DFT results

PBEsol gives A15 Mo3Si ((110) in-plane biaxial strain of -3%) an E_strained − E_unstrained of 41.56 meV/atom and a ⟨σ∥⟩ (tension positive) of -15.92 GPa. SevenNet-0 (machine-learned potential) predicts that TiO2-B (+3.6% [010] uniaxial strain, lateral dimensions fixed) has an E_strained − E_unstrained of 12.99 meV/atom and a longitudinal stress in uniaxial tension (+) or compression (−) of 8.992 GPa. PET-OMat-S (machine-learned potential) gives ordered Si0.625Ge0.375 (P-43m) ((110) in-plane biaxial strain of -3%) an E_strained − E_unstrained of 21.50 meV/atom and a ⟨σ∥⟩ (tension positive) of -5.453 GPa. rigid-ion Morse (force field) predicts that LN-type ZnSnO3 (-2% uniaxial strain parallel to [11-20]) has an E_strained − E_unstrained of 3.490 meV/atom and a longitudinal stress in uniaxial tension (+) or compression (−) of -4.949 GPa. GFN1-xTB (tight binding) predicts that ordered In0.75Ga0.25N (P3m1) (+0.8% uniaxial strain parallel to [0001]) has an E_strained − E_unstrained of 0.381 meV/atom and a longitudinal stress in uniaxial tension (+) or compression (−) of 0.948 GPa. GFN1-xTB (tight binding) gives Ti8CN3 (C222) ((001) in-plane biaxial strain of +3%) an E_strained − E_unstrained of 18.98 meV/atom and a ⟨σ∥⟩ (tension positive) of 7.635 GPa. r2SCAN+rVV10 predicts that In3Ga3WO12 (R3) (under biaxial strain of +2% in the (0001) plane, other dimensions fixed) has an E_strained − E_unstrained of 7.707 meV/atom and a ⟨σ∥⟩ (tension positive) of 5.873 GPa. PET-OMat-S (machine-learned potential) predicts that InGaAlSb3 (P3m1) (+1.5% uniaxial strain parallel to [1-100]) has an E_strained − E_unstrained of 1.363 meV/atom and a longitudinal stress in uniaxial tension (+) or compression (−) of 0.905 GPa. MACE-MPA-0+D3(BJ) (machine-learned potential) predicts that a sheet of MoS2 (+2% in-plane biaxial strain) has an E_strained − E_unstrained of 14.24 meV/atom and a mean in-plane stress (σxx + σyy)/2 (negative in compression) of 3.696 N/m. PBE gives K4ZnP2 (R-3m) ((0001) in-plane biaxial strain of -0.5%) an E_strained − E_unstrained of 0.453 meV/atom and a ⟨σ∥⟩ (tension positive) of -0.200 GPa. rVV10 predicts that HfSnS2Se2 (P3m1) (-2.25% uniaxial strain parallel to [11-20]) has an E_strained − E_unstrained of 4.343 meV/atom and a longitudinal stress in uniaxial tension (+) or compression (−) of -2.515 GPa. MACE-MPA-0 (machine-learned potential) predicts that coesite (SiO2) (C2/c) ((001) in-plane biaxial strain of -1.5%) has an E_strained − E_unstrained of 3.605 meV/atom and a ⟨σ∥⟩ (tension positive) of -3.296 GPa. PET-OMAD-S (machine-learned potential) predicts that CoAl7 (P2/m) ((001) in-plane biaxial strain of -1.5%) has an E_strained − E_unstrained of 3.647 meV/atom and a ⟨σ∥⟩ (tension positive) of -2.745 GPa. PET-OMat-S+D3(BJ) (machine-learned potential) predicts that GeSi2O6 (C222) (-1% uniaxial strain along [100]) has an E_strained − E_unstrained of 0.516 meV/atom and a longitudinal stress in uniaxial tension (+) or compression (−) of -1.172 GPa. PBE predicts that Li2HOI (Pnma) (shear strain of +3.6% between the [100] and [010] directions) has an E_strained − E_unstrained of 0.454 meV/atom and a shear stress τ of 0.202 GPa. PET-MAD-S 1.6 (machine-learned potential) predicts that In2GaSb3 (Imm2) (-4.5% uniaxial strain parallel to [010]) has an E_strained − E_unstrained of 13.88 meV/atom and a longitudinal stress in uniaxial tension (+) or compression (−) of -2.968 GPa. LDA gives a sheet of Si3H (-2% in-plane biaxial strain) an E_strained − E_unstrained of 9.493 meV/atom and a mean in-plane stress (σxx + σyy)/2 (negative in compression) of -4.740 N/m. PET-OMat-S (machine-learned potential) gives ordered Ta0.25Nb0.75Co2 (R3m) (under biaxial strain of +2% in the (0001) plane, other dimensions fixed) an E_strained − E_unstrained of 14.31 meV/atom and a ⟨σ∥⟩ (tension positive) of 8.809 GPa. Tersoff (force field) gives ordered Si0.5Ge0.5 (R-3m) ((11-20) in-plane biaxial strain of -1%) an E_strained − E_unstrained of 2.584 meV/atom and a ⟨σ∥⟩ (tension positive) of -1.976 GPa. PBE gives CaSrTi2O6 (P4mm) (under biaxial strain of +3% in the (001) plane, other dimensions fixed) an E_strained − E_unstrained of 22.97 meV/atom and a ⟨σ∥⟩ (tension positive) of 9.614 GPa. PBE+D3(BJ) predicts that Au2AgIn2 (P3m1) (+3% biaxial strain in the (0001) plane) has an E_strained − E_unstrained of 9.276 meV/atom and a ⟨σ∥⟩ (tension positive) of 1.817 GPa. PBE predicts that InGaAs2 (Cm) (+1.2% uniaxial strain along [100]) has an E_strained − E_unstrained of 0.937 meV/atom and a longitudinal stress in uniaxial tension (+) or compression (−) of 0.984 GPa. PBEsol predicts that InGaPSb (Cm) (-0.8% uniaxial strain parallel to [001]) has an E_strained − E_unstrained of 0.321 meV/atom and a longitudinal stress in uniaxial tension (+) or compression (−) of -0.453 GPa. PET-OMat-S (machine-learned potential) predicts that Ti3TaAl8 (Imm2) (under biaxial strain of +2% in the (010) plane, other dimensions fixed) has an E_strained − E_unstrained of 9.632 meV/atom and a ⟨σ∥⟩ (tension positive) of 4.644 GPa.